First-principles data

DFT (r2SCAN) gives BiRbClF3 [No. 12] a convex hull distance ΔE_hull of 37 meV atom⁻¹, an atomization energy per atom of 3.62 eV/atom, a mass density of 4.55 g/cm^3 and a formation energy with SOC of -2.371 eV/atom. DFT (r2SCAN) predicts that intermetallic Nb5Ru6Au [No. 71] has an Im ε_inter at ħω = 0.5 eV of 69, an Im ε_inter at ħω = 0.75 eV of 43, an Im ε_inter at ħω = 1 eV of 39, an Im ε_inter at ħω = 1.25 eV of 37, an Im ε_inter at ħω = 1.5 eV of 37 and an Im ε_inter at ħω = 2 eV of 39.